According to r2SCAN, ScMg6Ag (P4/mmm, tetragonal) has a mean Bader basin volume (Sc) of 18.8 Å³, a mean Bader basin volume (Mg) of 17.0 Å³ and a mean Bader basin volume (Ag) of 49.0 Å³.

According to r2SCAN, Y5Pt2Au2 (Cmce, orthorhombic) has a mean Bader basin volume (Y) of 16.2 Å³, a mean Bader basin volume (Pt) of 31.9 Å³ and a mean Bader basin volume (Au) of 36.5 Å³.

According to r2SCAN+U, Ba2V5O9 (P4/mmm, tetragonal) has a mean Bader basin volume (Ba) of 20.3 Å³, a mean Bader basin volume (V) of 9.0 Å³ and a mean Bader basin volume (O) of 11.6 Å³.

At the r2SCAN level, LaMgCuGa (F-43m, cubic) shows a mean Bader basin volume (La) of 22.6 Å³, a mean Bader basin volume (Mg) of 7.6 Å³, a mean Bader basin volume (Cu) of 25.1 Å³ and a mean Bader basin volume (Ga) of 30.3 Å³.

According to r2SCAN, Ta2Rh5Ge (Pbam, orthorhombic) has a mean Bader basin volume (Ta) of 12.4 Å³, a mean Bader basin volume (Rh) of 15.9 Å³ and a mean Bader basin volume (Ge) of 12.8 Å³.

At the r2SCAN+U level, Rb2PuCl6 (Cmc2_1, orthorhombic) shows a mean Bader basin volume (Rb) of 29.9 Å³, a mean Bader basin volume (Pu) of 17.8 Å³ and a mean Bader basin volume (Cl) of 33.8 Å³.

At the r2SCAN level, La5Mg4Zn4 (I4/m, tetragonal) shows a mean Bader basin volume (La) of 29.4 Å³, a mean Bader basin volume (Mg) of 12.1 Å³ and a mean Bader basin volume (Zn) of 36.8 Å³.

At the r2SCAN+U level, LaCuF5 (C2/c, monoclinic) shows a mean Bader basin volume (La) of 18.7 Å³, a mean Bader basin volume (Cu) of 9.1 Å³ and a mean Bader basin volume (F) of 16.4 Å³.

According to r2SCAN, Ba3Tb2IrO9 (P-3m1, trigonal) has a mean Bader basin volume (Ba) of 23.7 Å³, a mean Bader basin volume (Tb) of 13.2 Å³, a mean Bader basin volume (Ir) of 10.4 Å³ and a mean Bader basin volume (O) of 14.0 Å³.

At the r2SCAN+rVV10 level, zirconium tritelluride (P2_1/m, monoclinic) shows a mean Bader basin volume (Zr) of 14.9 Å³ and a mean Bader basin volume (Te) of 34.4 Å³.

At the r2SCAN level, Sc2Zr5O13 (R3) shows a mean Bader basin volume (Sc) of 8.4 Å³, a mean Bader basin volume (Zr) of 9.9 Å³ and a mean Bader basin volume (O) of 12.5 Å³.

According to r2SCAN, Ta6RuRh5 (Immm, orthorhombic) has a mean Bader basin volume (Ta) of 13.8 Å³, a mean Bader basin volume (Ru) of 17.6 Å³ and a mean Bader basin volume (Rh) of 17.5 Å³.

According to r2SCAN+U+rVV10, MnPuCl6 (C2/m, monoclinic) has a mean Bader basin volume (Mn) of 11.1 Å³, a mean Bader basin volume (Pu) of 18.0 Å³ and a mean Bader basin volume (Cl) of 30.2 Å³.

According to r2SCAN, ScCu3Ge2 (C2/m, monoclinic) has a mean Bader basin volume (Sc) of 11.1 Å³, a mean Bader basin volume (Cu) of 13.4 Å³ and a mean Bader basin volume (Ge) of 18.4 Å³.

According to r2SCAN+rVV10, Rb2KAu3As2 (R-3m, rhombohedral) has a mean Bader basin volume (Rb) of 26.6 Å³, a mean Bader basin volume (K) of 25.0 Å³, a mean Bader basin volume (Au) of 28.1 Å³ and a mean Bader basin volume (As) of 33.8 Å³.

According to r2SCAN, Gd2Co3Ge5 (C2/c, monoclinic) has a mean Bader basin volume (Gd) of 16.7 Å³, a mean Bader basin volume (Co) of 13.8 Å³ and a mean Bader basin volume (Ge) of 17.6 Å³.

At the r2SCAN level, Sr2PtGa3Al4 (P-4m2, tetragonal) shows a mean Bader basin volume (Sr) of 18.8 Å³, a mean Bader basin volume (Pt) of 32.1 Å³, a mean Bader basin volume (Ga) of 28.5 Å³ and a mean Bader basin volume (Al) of 12.7 Å³.

At the r2SCAN level, TiRu4Al3 (I4/mmm) shows a mean Bader basin volume (Ti) of 8.7 Å³, a mean Bader basin volume (Ru) of 21.0 Å³ and a mean Bader basin volume (Al) of 5.3 Å³.

According to r2SCAN, Sr3Mn2Sn7 (Cmmm, orthorhombic) has a mean Bader basin volume (Sr) of 20.6 Å³, a mean Bader basin volume (Mn) of 18.1 Å³ and a mean Bader basin volume (Sn) of 33.9 Å³.

At the r2SCAN+rVV10 level, As2P (C2/m) shows a mean Bader basin volume (As) of 26.4 Å³ and a mean Bader basin volume (P) of 22.6 Å³.

According to r2SCAN+rVV10, CsRb2Ge2Cl7 (C2/m, monoclinic) has a mean Bader basin volume (Cs) of 38.2 Å³, a mean Bader basin volume (Rb) of 29.6 Å³, a mean Bader basin volume (Ge) of 16.0 Å³ and a mean Bader basin volume (Cl) of 33.0 Å³.

At the r2SCAN level, LaBiO3 (P2_1/c, monoclinic) shows a mean Bader basin volume (La) of 20.2 Å³, a mean Bader basin volume (Bi) of 19.7 Å³ and a mean Bader basin volume (O) of 15.2 Å³.

At the r2SCAN level, Rb3IrO6 (P4/mnc, tetragonal) shows a mean Bader basin volume (Rb) of 25.8 Å³, a mean Bader basin volume (Ir) of 9.4 Å³ and a mean Bader basin volume (O) of 16.4 Å³.

At the r2SCAN+rVV10 level, C14H10IN3O2 (P-1) shows a mean Bader basin volume (C) of 10.1 Å³, a mean Bader basin volume (H) of 6.2 Å³, a mean Bader basin volume (O) of 17.5 Å³, a mean Bader basin volume (N) of 12.5 Å³ and a mean Bader basin volume (I) of 44.1 Å³.